Cd at the [1-210](10-12) STGB in hcp Ti (tilt axis [1-210], boundary plane (10-12)), one solute atom per 0.81 nm² / r2SCAN (remark: this method missed its lab check; the host has moments that may be an artifact) / energy change on moving the solute from a substitutional site in bulk Ti to the most stable segregation site: -0.14 eV